{"compound": "ZnGe2F6", "space_group": "Pmn21", "method": "HSE06 hybrid DFT", "calculated E_g [eV]": 5.78}